Calculated properties

We ran r2SCAN+U on Zn₂FeSbO₆ in #146 and found that its rms vibrational amplitude of zinc along a single axis at T = 0 K is 0.043 Å, its rms vibrational amplitude of iron along a single axis at T = 0 K is 0.039 Å, its rms vibrational amplitude of antimony along a single axis at T = 0 K is 0.028 Å and its rms vibrational amplitude of oxygen along a single axis at T = 0 K is 0.054 Å.
When 1:2 ordered perovskite Ba₃MgNb₂O₉ is calculated with r²SCAN, the rms vibrational amplitude of barium along a single axis at T = 0 K is 0.035 Å, the rms vibrational amplitude of magnesium along a single axis at T = 0 K is 0.050 Å, the rms vibrational amplitude of niobium along a single axis at T = 0 K is 0.031 Å and the rms vibrational amplitude of oxygen along a single axis at T = 0 K is 0.058 Å.
When Cd2(SeO3)F2 in Pnma is calculated with r²SCAN, the rms vibrational amplitude of cadmium along a single axis at T = 0 K is 0.040 Å, the rms vibrational amplitude of selenium along a single axis at T = 0 K is 0.040 Å, the rms vibrational amplitude of oxygen along a single axis at T = 0 K is 0.065 Å and the rms vibrational amplitude of fluorine along a single axis at T = 0 K is 0.069 Å.
We ran r²SCAN on Y₂Pt₂O₇ in #227 and found that its rms vibrational amplitude of yttrium along a single axis at T = 0 K is 0.035 Å, its rms vibrational amplitude of platinum along a single axis at T = 0 K is 0.024 Å and its rms vibrational amplitude of oxygen along a single axis at T = 0 K is 0.051 Å.
When Sr₂SnS₃F₂ in #62 is calculated with r²SCAN, the rms vibrational amplitude of strontium along a single axis at T = 0 K is 0.043 Å, the rms vibrational amplitude of tin along a single axis at T = 0 K is 0.039 Å, the rms vibrational amplitude of sulfur along a single axis at T = 0 K is 0.055 Å and the rms vibrational amplitude of fluorine along a single axis at T = 0 K is 0.064 Å.
When pyrochlore Gd₂Hf₂O₇ is calculated with r²SCAN, the rms vibrational amplitude of gadolinium along a single axis at T = 0 K is 0.037 Å, the rms vibrational amplitude of hafnium along a single axis at T = 0 K is 0.028 Å and the rms vibrational amplitude of oxygen along a single axis at T = 0 K is 0.057 Å.
We ran r²SCAN on ortho-II Ba₄Y₂Cu₆O₁₃ and found that its rms vibrational amplitude of barium along a single axis at T = 0 K is 0.036 Å, its rms vibrational amplitude of yttrium along a single axis at T = 0 K is 0.036 Å, its rms vibrational amplitude of copper along a single axis at T = 0 K is 0.041 Å and its rms vibrational amplitude of oxygen along a single axis at T = 0 K is 0.061 Å.
When ordered ZrSe₀.₅S₁.₅ in #31 is calculated with r2SCAN+rVV10, the rms vibrational amplitude of zirconium along a single axis at T = 0 K is 0.042 Å, the rms vibrational amplitude of selenium along a single axis at T = 0 K is 0.042 Å and the rms vibrational amplitude of sulfur along a single axis at T = 0 K is 0.050 Å.
We ran r²SCAN on CsNi(CN)₂Br in #139 and found that its rms vibrational amplitude of cesium along a single axis at T = 0 K is 0.061 Å, its rms vibrational amplitude of nickel along a single axis at T = 0 K is 0.047 Å, its rms vibrational amplitude of carbon along a single axis at T = 0 K is 0.066 Å, its rms vibrational amplitude of nitrogen along a single axis at T = 0 K is 0.072 Å and its rms vibrational amplitude of bromine along a single axis at T = 0 K is 0.053 Å.
When Ca10(PO4)6S in P-3 is calculated with r²SCAN, the rms vibrational amplitude of calcium along a single axis at T = 0 K is 0.050 Å, the rms vibrational amplitude of phosphorus along a single axis at T = 0 K is 0.041 Å, the rms vibrational amplitude of oxygen along a single axis at T = 0 K is 0.061 Å and the rms vibrational amplitude of sulfur along a single axis at T = 0 K is 0.054 Å.
We ran r²SCAN on KOsF6 in R-3 and found that its rms vibrational amplitude of potassium along a single axis at T = 0 K is 0.068 Å, its rms vibrational amplitude of osmium along a single axis at T = 0 K is 0.037 Å and its rms vibrational amplitude of fluorine along a single axis at T = 0 K is 0.072 Å.
We ran r2SCAN+U on Zn₂WO₄ in #15 and found that its rms vibrational amplitude of zinc along a single axis at T = 0 K is 0.050 Å, its rms vibrational amplitude of tungsten along a single axis at T = 0 K is 0.028 Å and its rms vibrational amplitude of oxygen along a single axis at T = 0 K is 0.057 Å.